DFT results

Within r2SCAN+rVV10, PtTe₅ (space group C2/m) is found to have an intraband plasma frequency of 4.74 eV, a root-mean-square Fermi velocity of 8.97 ×10⁵ m/s, a ρλ of 21.2 ×10⁻¹⁶ Ω m², a smallest intraband plasma frequency of 2.70 eV, a largest principal plasma frequency of 7.18 eV and an electrical resistivity times electron mean free path (ρ·λ) for transport along the best axis of 10.1 ×10⁻¹⁶ Ω m².